DFT results

Q: What does r2SCAN+rVV10//rev-vdW-DF2 give for the reaction Ni(CH2CHCH2)2(g) + 3 Al(CH3)3(g) → NiAl3(s) + 15/2 C2H2(g) + 11 H2(g) (remark: this method missed its lab check, putting depositions too far uphill)?
A: The electronic energy of reaction is 20.59 eV, the free energy of reaction, ΔG_r, at 200 °C and a partial pressure of 1 bar for each gas is 9.99 eV, the free energy of reaction, ΔG_r, at 300 °C and a partial pressure of 1 bar for each gas is 8.25 eV and the free energy of reaction, ΔG_r, at 400 °C and a partial pressure of 1 bar for each gas is 6.49 eV.